VSn₂S₅Se (space group Cm), freestanding sheet, 1 layer by vdW-DF -> N(E) within ~0.2 eV of EF 0.288 states/eV per atom, spin polarization P close to the Fermi level 84.65 %, maximum local spin moment 1.082 μB
SrPt₂Ge (space group P6₃/mmc), (11-20)-oriented surface, 10.8 Å film by PBEsol (remark: doubtful) -> N(E) within ~0.2 eV of EF 0.402 states/eV per atom
ScPdAg (space group Cmcm), (010) surface, 13.7 Å film by vdW-DF-cx -> N(E) within ~0.2 eV of EF 0.684 states/eV per atom
Ti4Nb4Ir (space group I4/mmm), (110) surface, 13.6 Å film by HSE06 -> N(E) within ~0.2 eV of EF 0.996 states/eV per atom
RuNi₃Al₄ (space group P4/mmm), (110)-oriented surface, 6.2 Å film by r2SCAN+rVV10 -> N(E) within ~0.2 eV of EF 0.421 states/eV per atom
Mn₂FeGe (space group F-43m) by LDA+SOC (remark: doubtful) -> N(E) within ~0.2 eV of EF 0.449 states/eV per atom, maximum local spin moment 2.275 μB, maximum on-site orbital magnetic moment (absolute value) 0.010 μB
Ti3TaW4 (space group Cmm2) by PBEsol -> N(E) within ~0.2 eV of EF 1.173 states/eV per atom
CmPd₃, (111) slab, about 7 Å thick, with Hf for the outermost Cm by LDA -> N(E) within ~0.2 eV of EF 0.486 states/eV per atom, spin polarization P close to the Fermi level 0.65 %, maximum local spin moment 6.528 μB
VAl₁₂ (space group Im-3), (001)-oriented surface, 7.5 Å film by HSE06 (remark: doubtful) -> N(E) within ~0.2 eV of EF 0.295 states/eV per atom
CoPdZn₂ (space group P4/mmm) by r2SCAN -> N(E) within ~0.2 eV of EF 0.474 states/eV per atom, mean Fermi speed 3.856 10⁵ m/s
Ba₅Sr₄ (space group I4/mmm) by r2SCAN -> N(E) within ~0.2 eV of EF 1.295 states/eV per atom
Sc₃Ru₂Co, (110) slab, about 9 Å thick ({110} on the underlying cubic axes), with Rh for the outermost Co by HSE06 -> N(E) within ~0.2 eV of EF 0.592 states/eV per atom
ZrCo₂Ni₄ (space group I4/mmm) by HSE06 -> N(E) within ~0.2 eV of EF 0.469 states/eV per atom, spin polarization P close to the Fermi level -30.03 %, maximum local spin moment 2.122 μB
Rh₈Al (space group I4/mmm), (110)-oriented surface, 22.7 Å film by PBEsol -> N(E) within ~0.2 eV of EF 1.481 states/eV per atom
Y2PtIn (space group P4/mmm), (110) surface, 10.0 Å film by rMS-RPBEl -> N(E) within ~0.2 eV of EF 0.611 states/eV per atom
CaY2Au2CuIn3 (space group Amm2), (110) surface, 7.1 Å film by PBEsol (remark: doubtful) -> N(E) within ~0.2 eV of EF 0.548 states/eV per atom